Simulation summary

* the gas-phase dissociative electron attachment e⁻ + AsMe2(iPr) → AsMe2⁻ + iPr: ωB97M-V//ωB97X-D3(BJ) (remark: not checked against measurements) thermodynamic energy threshold E_thr at 0 K 1.88 eV
* gas-phase dissociative ionization e⁻ + RuCpH(CO) → RuCpH⁺ + CO + 2 e⁻: B2GP-PLYP-D3(BJ)//ωB97X-D3(BJ) (remark: not checked against measurements) thermodynamic energy threshold E_thr at 0 K 9.48 eV
* electron-induced heterolytic cleavage GeH(OH)₂ → Ge(OH)₂⁺ + H⁻ in the gas phase: r2SCAN-D4//ωB97X-D3(BJ) (remark: not checked against measurements) thermodynamic energy threshold E_thr at 0 K 10.04 eV
* gas-phase dissociative ionization e⁻ + ScCl3(SMe2) → ScCl3 + Me2S⁺ + 2 e⁻: r2SCAN-D4//ωB97X-D3(BJ) (remark: not checked against measurements) thermodynamic energy threshold E_thr at 0 K 9.74 eV